DFT results

MnFe2Ni2 (R-3m) by PBEsol -> N(E) within ~0.4 eV of E_F 1.402 states/eV per atom, spin polarization near the Fermi level 0.83 %, largest local spin magnetic moment μ_spin 2.327 μ_B
hafnium trialuminide (Fmmm) by LAK -> N(E) within ~0.4 eV of E_F 0.311 states/eV per atom
HfZrNb2N4 (P3m1) by PBEsol -> N(E) within ~0.4 eV of E_F 0.292 states/eV per atom
Ag8As (I4/mmm) by MGGAC -> N(E) within ~0.4 eV of E_F 0.286 states/eV per atom
Hf3Se4Te2 (P3m1) by LDA -> N(E) within ~0.4 eV of E_F 0.189 states/eV per atom
La2IrO5 (I-4) by HSEsol -> N(E) within ~0.4 eV of E_F 0.043 states/eV per atom, spin polarization near the Fermi level 39.82 %, largest local spin magnetic moment μ_spin 1.289 μ_B
Ca2Zn3In (Cm) by BEEF-vdW -> N(E) within ~0.4 eV of E_F 0.495 states/eV per atom
ZrSnS3Te (P3m1), neutral S-site vacancy (site 2 of 3), supercell of 24 atoms by r²SCAN+D3(BJ) -> N(E) within ~0.4 eV of E_F 0.165 states/eV per atom
TaNb4 (I4/m) by r2SCAN -> N(E) within ~0.4 eV of E_F 1.365 states/eV per atom
MgAg6Al (P4/mmm), neutral Ag-on-Al antisite, supercell of 32 atoms by r2SCAN -> N(E) within ~0.4 eV of E_F 0.272 states/eV per atom
Sc3PTe (P21/m) by HSE06 -> N(E) within ~0.4 eV of E_F 0.552 states/eV per atom
IrCo5Al6 (Cmmm) by r2SCAN -> N(E) within ~0.4 eV of E_F 0.421 states/eV per atom
Hf3NiGe2 (Pnma) by HSE06 -> N(E) within ~0.4 eV of E_F 0.402 states/eV per atom
Ca2TaPt3Si4 (P-4m2), neutral Si vacancy (site 2 of 3), 40-atom cell by PBEsol -> N(E) within ~0.4 eV of E_F 0.468 states/eV per atom
ScTaFe4 (F-43m), Nb atom occupying a Ta lattice site, substitution level 1/4 by PBEsol -> N(E) within ~0.4 eV of E_F 0.995 states/eV per atom, spin polarization near the Fermi level -9.77 %, net spin magnetization integrated over the cell 22.87 μ_B, largest local spin magnetic moment μ_spin 1.689 μ_B
HfPdZn4 (P4/mmm), neutral Zn-site vacancy (13-fold site), supercell of 24 atoms by WC -> N(E) within ~0.4 eV of E_F 0.504 states/eV per atom
HfRu3C (Pm-3m), B atom occupying a C lattice site, substitution level 1/8 by r²SCAN+SOC -> N(E) within ~0.4 eV of E_F 0.301 states/eV per atom
Ti3Ir2Sn3 (P-62m), Hf atom occupying a Ti lattice site, substitution level 1/9 by HISS (remark: doubtful: the cell isn't fully relaxed) -> N(E) within ~0.4 eV of E_F 0.495 states/eV per atom
NiAl7 (Fm-3m), Si substituting for Al (next to 12 Al), 1 in 28 by PBEsol -> N(E) within ~0.4 eV of E_F 0.425 states/eV per atom
BaSr2Ga2Al3 (P63/mmc) by BEEF-vdW -> N(E) within ~0.4 eV of E_F 0.442 states/eV per atom
CoNi7Ge4 (Pm) by PBEsol -> N(E) within ~0.4 eV of E_F 0.502 states/eV per atom
Ca2Pt4CuGe3 (P-4m2), neutral Pt vacancy (site 2 of 3), 30-atom cell by r2SCAN -> N(E) within ~0.4 eV of E_F 0.423 states/eV per atom
Nb4InGaC2 (P-6m2), neutral Ar in an interstitial position, supercell of 32 atoms by v2-sregTM -> N(E) within ~0.4 eV of E_F 0.410 states/eV per atom
Sr2PtCu3As4 (P-4m2), Pb atom occupying an As lattice site (site 2 of 3), doped with 25% lead by r2SCAN -> N(E) within ~0.4 eV of E_F 0.333 states/eV per atom
Ca3Cu (P4/mmm) by r²SCAN+SOC -> N(E) within ~0.4 eV of E_F 0.875 states/eV per atom
AgSnBi (F-43m), Hg substituting for Ag, 1 in 8 by r2SCAN -> N(E) within ~0.4 eV of E_F 0.371 states/eV per atom
Mg9La17Y (I4mm) by r2SCAN -> N(E) within ~0.4 eV of E_F 1.159 states/eV per atom
La2Pt4NiGa3 (C222), Si atom occupying a Ga lattice site (5-fold site), substitution level 1/9 by PBEsol -> N(E) within ~0.4 eV of E_F 0.613 states/eV per atom
Zr2Ti5N7 (R-3m), Pb atom occupying a Ti lattice site (site 3 of 3), doped with 20% lead by r²SCAN+SOC -> N(E) within ~0.4 eV of E_F 0.287 states/eV per atom
Zr3MoRh2 (P4/mmm), neutral Rh vacancy, 24-atom cell by MS-PBEl -> N(E) within ~0.4 eV of E_F 0.775 states/eV per atom
Y8SiSe3S4 (R-3m), neutral Y self-interstitial, supercell of 32 atoms by LDA -> N(E) within ~0.4 eV of E_F 0.442 states/eV per atom
Hf2TaS2Se4 (P3m1), neutral Se-site vacancy (site 4 of 4), supercell of 36 atoms by mBEEF -> N(E) within ~0.4 eV of E_F 0.206 states/eV per atom